RuAl (#221), randomly distributed substitutional Nb on Al sites, 6.1 defects per 100 lattice sites, i.e. 12% of the Al sublattice by r2SCAN on PBEsol geometries → g(E_F), electronic density of states per atom at the Fermi level 0.70 states/(eV atom)